First-principles data

substitutional Al on the Mo site in the Mo(110)/amorphous SiO2/Mo(110) stack with 1.8 extra O atoms per nm², interface 1, electrode-side interfacial plane, coordination 6 Mo + 2 O, 8.9×10^13 cm^-2 | LAK (remark: one site in one model; includes a wider rearrangement of the stack; not checked against measurements) | formation energy at the electrode's Fermi level (against fcc Al and bcc Mo) -1.16 eV
O vacancy in an Pt(111)/monoclinic HfO2(010)/Pt(111) stack, interface 1, m-HfO2 side, 7.1 Å from the electrode's surface plane, site bonded to 3 Hf, 9.4×10¹³ /cm² | r²SCAN (remark: one site in one model; includes a wider rearrangement of the stack; a lone defect's would differ; not checked against measurements) | defect formation energy at the electrode Fermi level, referenced to O2 molecules 5.21 eV | oxygen scavenging energy of this site, with the O ending as an interstitial in the electrode interior (negative = favorable) 6.30 eV | ΔE for O transfer from this site to the nearest interface (negative = exothermic) 2.68 eV
O_N substitution in the TaN(001)/amorphous SiO2/TaN(001) sandwich containing 4.0 extra O per nm², topmost electrode plane facing the oxide at interface 1, 5 Ta ligands, Ns = 8.0×10¹³ cm⁻² | PBEsol (remark: one site in one model; not checked against measurements) | E^f at EF of the metal electrode, vs. O2 and N2 molecules -1.64 eV
interstitial O in a stack of amorphous HfO2 between Ti3AlC(001) electrodes, 4.0 Å inside the electrode from interface 1, 7.2×10¹³ per cm² | PBEsol (remark: one site in one model; not checked against measurements) | defect formation energy at the electrode Fermi level, referenced to O2 molecules -4.35 eV
interstitial O in a stack of amorphous HfO2 and amorphous SiO2 between TiN(001) electrodes with 1.7 more O per nm², 10.5 Å from the electrode's outer plane at interface 1 (with the amorphous HfO2) and 1.7 Å from the boundary between the oxides, in the amorphous HfO2, 8.6×10¹³ per cm² | r²SCAN (remark: one site in one model; the defect moves or rebonds away from this site; includes a wider rearrangement of the stack; only one void was searched; not checked against measurements) | defect formation energy at the electrode Fermi level, referenced to O2 molecules -5.63 eV
Si_Ti in the TiN(001)–m-HfO2(010)–TiN(001) capacitor stack with 3.7 surplus O per nm², site in the electrode's interface layer (interface 1), CN(N) = 5, CN(O) = 1, 9.4×10¹³ cm⁻² | r²SCAN (remark: one site in one model; not checked against measurements) | E_form at the electrode EF (vs. Si and hcp Ti) 3.17 eV
oxygen vacancy in TiN(001)/a-Ta2O5/TiN(001) stack with oxygen content raised by 5.2 atoms per nm², in amorphous Ta2O5, 4.4 Å from the outermost electrode layer at interface 1, site with 2 Ta nearest neighbours, areal density 8.6×10¹³ cm⁻² | LAK (remark: one site in one model; includes another atom's leaving its site; includes a wider rearrangement of the stack; not checked against measurements) | defect formation energy at the electrode Fermi level, referenced to O2 molecules 4.90 eV | scavenging energy to move this site's O into the electrode (negative if favourable), on an inner site of the electrode's N, which is pushed towards the interface or into it 5.25 eV | O scavenging energy, site to pre-existing electrode N vacancy (negative if favorable) 0.30 eV | ΔE for O transfer from this site to the nearest interface (negative = exothermic) 3.32 eV
substitutional Si_Hf in the a-HfO2-based stack between TaN(001) electrodes, O excess 4.8 nm⁻², d = 3.0 Å from the electrode's outermost plane, interface 1, 1 N + 6 O coordination, 8.0×10¹³ cm^-2 | LAK (remark: one site in one model; includes a wider rearrangement of the stack; not checked against measurements) | E_form at the electrode EF (vs. Si and hcp Hf) 3.35 eV
oxygen interstitial in an tungsten(110)/amorphous HfO2/tungsten(110) stack, at a depth of 3.4 Å into the electrode from interface 1, 8.8×10¹³ cm⁻² | LAK (remark: one site in one model; includes a wider rearrangement of the stack; not checked against measurements) | defect formation energy at the electrode Fermi level, referenced to O2 molecules 0.66 eV
O_N substitution in the TiN(001)/amorphous Al2O3/TiN(001) sandwich containing 5.2 extra O per nm², topmost electrode plane facing the oxide at interface 1, 5 Ti ligands, Ns = 8.6×10¹³ cm⁻² | r²SCAN (remark: one site in one model; not checked against measurements) | E^f at EF of the metal electrode, vs. O2 and N2 molecules -2.44 eV
Ti vacancy in a stack of monoclinic ZrO2(010) between TiN(001) electrodes with 5.5 more O per nm², located in the electrode at a distance of 4.3 Å from interface #1, CN = 6 (N), areal concentration 9.2×10¹³ cm⁻² | HSE06 (remark: one site in one model; a hybrid's energy for a metal is a doubtful reference; not checked against measurements) | formation energy at the electrode's Fermi level (against hcp Ti) 3.19 eV
interstitial O in a stack of amorphous Al2O3 between TaN(001) electrodes with 4.8 more O per nm², 2.0 Å from the electrode's outer plane at interface 2, 8.0×10¹³ per cm² | HSE06 (remark: one site in one model; the defect moves or rebonds away from this site; includes a wider rearrangement of the stack; not checked against measurements) | defect formation energy at the electrode Fermi level, referenced to O2 molecules -2.81 eV